Computed values

1. La2FeIn (space group P4/mmm): PBEsol+SOC density of electronic states g(E) within roughly 0.2 eV on either side of the Fermi level 1.192 states/eV per atom, highest spin moment of any atom 1.501 μB, maximum on-site orbital magnetic moment (absolute value) 0.059 μB
2. orthorhombic LaSc4Zn (space group Pmma): DFT-PBEsol E_form 0.01 eV per atom
3. cubic Cl4Si (space group I-43m), pressure: 1 GPa: rVV10 hole effective mass mh* harmonically averaged over directions 1.611 mₑ
4. orthorhombic AlN4Sc2Y (space group Cmm2): hybrid DFT (HSE06) ΔE relative to the P4mm configuration -31.72 meV/atom
5. cubic CuPt7 (space group Fm-3m), ε_biax = +2% in the (001) plane: DFT-PBEsol theoretical energy band gap 0.00 eV
6. hexagonal CuEu (space group P6_3/mmc): DFT-PBEsol vt (polycrystal) 1.385 km/s, Debye temperature ΘD from the average sound velocity 155.6 K
7. trigonal CMn6 (space group P-31m): DFT-PBEsol theoretical density 8.305 g/cm^3, average nearest-neighbor distance ⟨dNN⟩ 1.863 Å, cell parameter a 4.413 Å, cell length c 4.050 Å, d_avg (Mn site to first-shell neighbours) 1.863 Å
8. tetragonal Cl4Cs2I2Ta (space group I4/mmm): PET-MAD-S 1.6 (machine-learned potential) lowest zone-center optical phonon frequency (negative if imaginary) 21.72 cm⁻¹